First-principles data

DD-r²SCANH with spin-orbit coupling run on PtC8S4F12 (P21/c) finished: calculated band gap = 2.6 eV
DD-r²SCANH with spin-orbit coupling run on rhombohedral ordered Ba₀.₂Sr₀.₈O (R3̄m) finished: calculated band gap = 5.4 eV
DD-RSH-CAM with spin-orbit coupling run on trigonal AgAuO₄Sc₂ (P3̄m1) finished: calculated band gap = 2.8 eV
HSE06 run on tetragonal Cd₂CuInS₄ (I4̄) finished: calculated band gap = 1.5 eV
HSE06 run on double perovskite La₂LiO₆Ta finished: calculated band gap = 5.6 eV
HSE06 run on monoclinic Cl₂F₂Sn (C2/c) finished: calculated band gap = 4.2 eV
r²SCAN+rVV10 run on cadmium thiogallate (CdGa₂S₄) finished: calculated band gap = 2.8 eV; vs experiment: band gap 3.44 eV (298 K, direct; nature of gap disputed, absorption)
PBEsol run on hexagonal AlC₃Zr₄ (P6₃/mmc) finished: calculated band gap = 0.0 eV
HSE06+D3 run on cubic BiK₃O₃ (I4̄3m) finished: calculated band gap = 4.1 eV
r²SCAN+rVV10 run on monoclinic Br₄GdNa (P2/c) finished: calculated band gap = 3.2 eV
HSE06 run on trigonal Ge₄O₉Sn (P321) finished: calculated band gap = 4.4 eV
HSE06 run on tetragonal O₄Sn₃ (P4₂/mbc) finished: calculated band gap = 2.4 eV; vs experiment: O4Sn3 (phase not stated): optical gap 2.62 eV (hydrothermally grown microspheres)
HSE06 run on rhombohedral O₁₂Rb₂TiW₃ (R3̄m) finished: calculated band gap = 3.9 eV
HSE06 run on tetragonal AlInS₄Zn (I4̄) finished: calculated band gap = 3.3 eV
PBEsol run on Sc2ZrCo (Pnma) finished: calculated band gap = 0.0 eV
r2SCAN run on trigonal CuPt₂ (P3̄m1) finished: calculated band gap = 0.0 eV
HSEsol run on Ba2CaTeO6 (Fm-3m) finished: calculated band gap = 5.5 eV
HSE06 run on tetragonal Ag₂CaZn₉ (I4₁/amd) finished: calculated band gap = 0.0 eV
HSE06 run on orthorhombic ordered SiTe₀.₅S₀.₅ (Pmc2₁) finished: calculated band gap = 0.0 eV
r2SCAN run on rhombohedral Ga₃NO₃ (R3̄m) finished: calculated band gap = 2.5 eV
r2SCAN run on triclinic CrO₇₂W₅Y₃₆ (P1̄) finished: calculated band gap = 1.1 eV
HSE06 run on Hf2(CN2)N2 (P-3m1) finished: calculated band gap = 3.6 eV
HSE06 run on orthorhombic BRu₂Zn₂ (Cmcm) finished: calculated band gap = 0.0 eV
HSE06 run on tetragonal AlNaTe₂ (I4/mcm) finished: calculated band gap = 2.1 eV